DFT results

## SiBrCH₃(a) → SiCH₃(a) + Br(a) on the Si-terminated (112) face of the tetragonal polymorph of MoSi₂
rev-vdW-DF2 results
breaking Si-Br bond distance at the TS: 2.44 Å
imaginary frequency of the transition state (magnitude, rigid slab): 32 cm⁻¹
transition-state net Bader charge of the adsorbate: -0.14 e
ZPE correction to Ea,fwd: -0.01 eV

## clean (2 × 1) Si(001) surface, band of the umbrella of GeH3 bonded to Ge (one mode per cell) at the reacting site after the step GeH4(g) → GeH3* + H* (at neighbouring atoms of two dimers in one row (bare Ge and bare Ge)), in-plane cell area of 2.4 nm²
r2SCAN+rVV10 results
remark: not checked against measurements; this method's intensities are noisy on Si and Ge, and weak ones by twofold or more; the product may have lower forms
IR intensity per cell with the field normal to the surface: 120 km/mol

## second TS of F⁻-induced Ge–Sn bond scission in aqueous Ge(OH)₃-SnH₃ (a molecular model of GeSn), 3 further explicit waters, etchant at 1 mol/L, associative path; at this point: Ge-Sn breaks
B3LYP-D4/C-PCM results
length of the Ge–Sn bond to the leaving group: 3.564 Å
magnitude of the imaginary vibrational frequency: 47 cm⁻¹

## α-cristobalite SiO2(101) with 4.9 NH2 per nm², band of the symmetric N-H stretch of weakly hydrogen-bonded NH2 bonded to Si (one mode per cell) at the reacting site before the step N-H* + SiMe3(NMe2) → N-SiMe3* + HNMe2, 1.6 nm² cell
rev-vdW-DF2 results
remark: such values missed their lab check in r2SCAN+rVV10; one of several forms of this termination
harmonic vibrational wavenumber ν̃: 3339 cm⁻¹

## gaseous GaH2(NH3)⁻, in loosely held pieces, anion of: amminedihydridogallium
ωB97M-V//ωB97X-D3(BJ) results
ground-state multiplicity: 1

## nitrogen substituting for oxygen at the 180-degree domain wall on (100) in tetragonal PbTiO₃, epitaxially strained to SrTiO₃ (a and b fixed), charge state q = -1, defect at fractional coordinates (0, 0.5, 0.5) of the non-polar parent cell, one defect per 65 Å² of wall, planar wall motion
PBEsol on r2SCAN+rVV10 geometries results
remark: not checked against measurements
Eb of the pristine domain wall (same wall area): 0.317 eV

## sapphire (Al₂O₃), interstitial Ni atom (Niᵢ)
r2SCAN with HSE06 band edges results
remark: a lower state may be missing; such peaks were too low in GaN
emission peak energy for radiative hole capture in charge state +1: 3.20 eV

## LuSi (Cmcm), jump of one host Lu atom into a neighboring Lu vacancy, 3.58 Å jump with fractional vector -0.5, 0.22, -0.5
DFT (PBEsol) results
remark: not checked against measurements
migration barrier: 2.27 eV

## bare W(110), reaction Zr(NMe2)4 → C8H23N4Zr* + H* (by C-H scission; Zr(NMe2)4 = tetrakis(dimethylamido)zirconium) at a full inhibitor layer of bis(dimethylamino)dimethylsilane (bound by SiMe2(NMe2)2 → SiC4H12N* + C2H6N*; 1.3 per nm²), 1.48 nm² cell
optB88-vdW//r2SCAN+rVV10 results
remark: not checked against measurements; other bonds change too
energy change of reaction from isolated reactants to adsorbed products: -0.21 eV

## amorphous indium gallium zinc oxide with an atomic ratio of In:Ga:Zn = 4:1:1, In atom (with a share of the trapped electrons; neighbours O at 2.12, 2.25, 2.27 and 2.64 Å; nearest metal In at 3.19 Å; 2.48 Å from the defect) at interstitial H (charge -1; as a hydroxyl; nearest metals In at 2.5 Å, Zn at 2.6 Å, In at 2.7 Å, In at 2.7 Å and In at 3.0 Å)
HSE06 ΔSCF on r2SCAN geometries results
remark: not checked against measurements; a learned potential made the glass; it may ionize in a larger cell; metals trap two of the electrons, and in HSE06 such forms are almost never as stable as charge +1; without the cell's charged background, about 0.2 eV higher per unit of positive charge
indium 3d core-level binding energy minus its mean value in the film without defects: -0.84 eV

## amorphous In-Zn oxide (In:Zn = 1:1), Zn atom (bonded to 4 O; 3.93 Å from the defect) at interstitial H (charge -1; as a hydroxyl; nearest metals Zn at 2.5 Å, In at 2.6 Å, In at 2.7 Å, Zn at 2.8 Å and In at 2.8 Å)
r2SCAN meta-GGA results
remark: not checked against measurements; a learned potential made the glass; it may ionize in a larger cell; metals trap two of the electrons, and in HSE06 such forms are almost never as stable as charge +1; includes a lasting rearrangement of the glass; without the cell's charged background, about 0.2 eV higher per unit of positive charge; with the core hole its sign may differ
Zn 1s BE shift (initial state only) vs. mean Zn BE of the defect-free film: -0.17 eV
initial-state contribution to the Zn 1s binding energy shift, referenced to the same atom with no defect present: -0.27 eV

## transfer of one hydrogen atom from CH₃OH* to the surface, leaving CH₂OH*, on Mo(110) initially covered with 2.3 Cp rings/nm², in-plane cell area 1.75 nm²
RPBE//rev-vdW-DF2 results
remark: not checked against measurements
ΔrE for separately adsorbed species: -0.16 eV